Calculated properties

According to r2SCAN+U+rVV10, NiRe2O8 (C2/m) has an average QTAIM atomic volume of Ni of 8.5 Å3, an average QTAIM atomic volume of Re of 11.2 Å3 and an average QTAIM atomic volume of O of 15.6 Å3.

According to r2SCAN, ZrVIr (Imma) has a size of the V NMR quadrupolar coupling C$_Q$ of 3.60 MHz and a highest ν$_{NQR}$(V) of 0.769 MHz.

According to r2SCAN, monoclinic Sr$_3$Cu$_2$As$_4$ (C2/m, No. 12) has an absorption cross section per unit volume of a small sphere in water from 400 to 700 nm of 14 μm²/μm³ and an absorption cross section per unit volume of a small sphere in water from 700 to 1350 nm of 4.1 μm²/μm³.

At the r2SCAN shifted to the HSE06 gap level, rhombohedral Li$_2$UZrO$_6$ (R3, No. 146) shows a n(E ⊥ c) at 589 nm of 2.13 and a refractive index along the c axis at 589 nm of 2.15.

At the r2SCAN level, orthorhombic Sc$_{11}$Ir$_4$Ga$_9$ (Cmmm, No. 65) shows a heat of formation of -0.80 eV per atom.

According to r2SCAN+U, monoclinic Li$_2$FeP$_2$O$_7$ (C2/c, No. 15) has an average volume per atom of 12.7 Å^3/atom.

At the r2SCAN+U+rVV10 level, hexagonal Co(OH)Cl (P6$_3$mc, No. 186) shows an average volume per atom of 12.3 Å^3/atom.

At the r2SCAN level, La2Ag4Al3Sn (P-4m2) shows a shear modulus of 31.6 GPa, a modulus of elasticity of 83.8 GPa, a Poisson's ratio σ of 0.33, a D$_{calc}$ of 6.82 g/cm3, a bulk modulus under hydrostatic loading of 79.7 GPa and a universal anisotropy index A^U of 0.54.